First-principles data

Calculations on trigonal LaAlSc2O6 in P-3m1 with LDA yield a theoretical smallest direct gap of 3.038 eV.
Calculations on BaAl2ZrO6 in R32 (at 3 GPa) with PBE yield a theoretical band gap of 3.13 eV.
With r2SCAN+D3(BJ), we obtain for WMo3Se3Te5 in Pm (-3% biaxial strain in the (001) plane) a density of states within about 0.4 eV of the Fermi level of 0.250 states/eV per atom, an energy relative to the unstrained cell of 25.53 meV/atom and a mean in-plane stress, positive in tension of -5.866 GPa.
With GW (G0W0 from PBE), we obtain for half-Heusler titanium cobalt antimonide (-1.2% biaxial strain in the (111) plane) a theoretical smallest direct gap of 2.047 eV.
Calculations on hexagonal LiNiGa in P-62m with LDA yield a volume of 11.8 Å³/atom.
Calculations on monoclinic Ge2Sb2SeTe4 in Cm (+1.6% biaxial strain in the (001) plane) with PBEsol yield a lattice constant a of 13.36 Å, a lattice constant b of 6.033 Å, a lattice constant c of 9.344 Å, a density of 6.091 g/cm³, a mean distance to the nearest neighbour of 2.797 Å and a shortest distance from Sb to its first shell of neighbours of 2.924 Å.
Calculations on LaAgTa2O7 in I-4m2 with PBEsol yield a volume of 14.5 Å³/atom.
With PBE, we obtain for In2PSb in Pmm2 a lattice constant a of 4.454 Å, a lattice constant b of 4.455 Å, a lattice constant c of 25.12 Å, a density of 5.095 g/cm³ and a mean distance to the nearest neighbour of 2.692 Å.